BaSnZnSb2 (space group Cc, #9), neutral tin-on-zinc antisite defect, relative to the pure elements, supercell of 30 atoms | optB88-vdW (remark: doubtful: it includes the strain energy of another functional's geometry) | energy of formation 0.83 eV
Tl3SCl (space group C2/m), In substituting for Tl (next to 3 S), 1 in 18 | LDA | calculated energy gap between occupied and unoccupied states 0.000 eV